Simulation summary

amorphous InGaZnO4 with a low mass density of 5.53 g cm⁻³, O atom (bonded to 2 In, 1 Ga and 1 Zn; 3.45 Å from the defect) at interstitial H (charge +1; as a hydroxyl; nearest metals In at 2.7 Å, In at 2.7 Å, Ga at 2.9 Å, In at 3.6 Å and Ga at 4.0 Å) | r2SCAN (remark: not checked against measurements; a learned potential made the glass; without the cell's charged background, about 0.2 eV higher per unit of positive charge; with the core hole its sign may differ) | initial-state O 1s core-level shift (CLS) from the mean O binding energy in the defect-free film: 0.37 eV | initial-state O 1s core-level shift (CLS) from the same atom's binding energy in the pristine structure: 1.07 eV